Se45As43Ge12 glass by r2SCAN meta-GGA (remark: a learned potential made the glass) → DC dielectric constant 10.6
ZrO2-TiO2-TeO2 glass (molar ratio 38:9:53) by r2SCAN meta-GGA (remark: a learned potential made the glass) → DC dielectric constant 19.4
Al2O3-La2O3 glass (molar ratio 61:39) by r2SCAN meta-GGA (remark: a learned potential made the glass) → DC dielectric constant 13.4
SnO2-Al2O3 glass (molar ratio 85.7:14.3) by r2SCAN meta-GGA (remark: a learned potential made the glass) → DC dielectric constant 13.0
Al0.83Hf0.17O0.74N0.56 glass by r2SCAN meta-GGA (remark: a learned potential made the glass) → DC dielectric constant 11.4
Se68Ge17Te15 glass by r2SCAN meta-GGA (remark: a learned potential made the glass) → DC dielectric constant 10.6
amorphous Hf50Zr42Ge8 oxide by r2SCAN meta-GGA (remark: a learned potential made the glass) → DC dielectric constant 20.2
Nb2O5-TeO2 glass (molar ratio 15.6:84.4) by r2SCAN meta-GGA (remark: a learned potential made the glass) → DC dielectric constant 27.7
Ga2O3-In2O3-ZnO glass (31.9 mol% ZnO and 29.4 mol% In2O3, balance Ga2O3) by r2SCAN meta-GGA (remark: a learned potential made the glass) → DC dielectric constant 14.0
HfO2-MgO-ZrO2 glass (molar ratio 46:36:18) by r2SCAN meta-GGA (remark: a learned potential made the glass) → DC dielectric constant 18.8
amorphous Al49Si28Hf23 oxynitride with 43% N by r2SCAN meta-GGA (remark: a learned potential made the glass) → DC dielectric constant 12.8
amorphous Hf78Y15Zr7 oxide by r2SCAN meta-GGA (remark: a learned potential made the glass) → DC dielectric constant 17.7
Si40N39B14O7 glass (mass density 2.405 g cm⁻³) by r2SCAN meta-GGA (remark: a learned potential made the glass) → DC dielectric constant 8.91
HfO2-Ta2O5 glass (molar ratio 78.8:21.2) by r2SCAN meta-GGA (remark: a learned potential made the glass) → DC dielectric constant 18.9
In2O3-GeO2 glass (molar ratio 60:40) by r2SCAN meta-GGA (remark: a learned potential made the glass) → DC dielectric constant 14.8
In2O3-SnO2-Ga2O3 glass (27.6 mol% SnO2 and 9.5 mol% Ga2O3, balance In2O3) by r2SCAN meta-GGA (remark: a learned potential made the glass) → DC dielectric constant 16.5
amorphous Si70Al30 oxynitride with 19% N by r2SCAN meta-GGA (remark: a learned potential made the glass) → DC dielectric constant 5.79
In2O3-ZnO-Ga2O3 glass (47.7 mol% In2O3 and 3.8 mol% Ga2O3, balance ZnO) by r2SCAN meta-GGA (remark: a learned potential made the glass) → DC dielectric constant 14.9
Al2O3-BaO-SiO2-B2O3 glass (molar ratio 38.3:35.5:22.7:3.5) by r2SCAN meta-GGA (remark: a learned potential made the glass) → DC dielectric constant 8.91
Al2O3-Y2O3-HfO2 glass (molar ratio 42.5:34.5:23) by r2SCAN meta-GGA (remark: a learned potential made the glass) → DC dielectric constant 14.4
Si0.57Al0.43O0.68N0.74 glass by r2SCAN meta-GGA (remark: a learned potential made the glass) → DC dielectric constant 8.39
Si0.5Al0.3Ca0.1Mg0.1ON0.43 glass by r2SCAN meta-GGA (remark: a learned potential made the glass) → DC dielectric constant 7.36
SiO2-La2O3-B2O3-GeO2 glass (molar ratio 62.5:13.1:11.9:12.5) by r2SCAN meta-GGA (remark: a learned potential made the glass) → DC dielectric constant 7.74
Se57Sb31S6Te6 glass by r2SCAN meta-GGA (remark: a learned potential made the glass) → DC dielectric constant 24.2
Se66Ge25Si9 glass by r2SCAN meta-GGA (remark: a learned potential made the glass) → DC dielectric constant 7.31
ZrO2-TiO2 glass (molar ratio 55:45) by r2SCAN meta-GGA (remark: a learned potential made the glass) → DC dielectric constant 25.2
Ta2O5-TiO2-Nb2O5 glass (molar ratio 49.6:42.5:7.9) by r2SCAN meta-GGA (remark: a learned potential made the glass) → DC dielectric constant 21.4
TiO2-BaO-ZrO2 glass (molar ratio 86:8:6) by r2SCAN meta-GGA (remark: a learned potential made the glass) → DC dielectric constant 29.6
Al2O3-MgO-La2O3-Nb2O5 glass (molar ratio 47.2:37.4:11.4:4.1) by r2SCAN meta-GGA (remark: a learned potential made the glass) → DC dielectric constant 12.2
Te44As29Ge27 glass by r2SCAN meta-GGA (remark: a learned potential made the glass) → DC dielectric constant 22.2
SiO2-B2O3 glass (molar ratio 84.4:15.6) by r2SCAN meta-GGA (remark: a learned potential made the glass) → DC dielectric constant 3.62
Se76As13Ge11 glass by r2SCAN meta-GGA (remark: a learned potential made the glass) → DC dielectric constant 8.22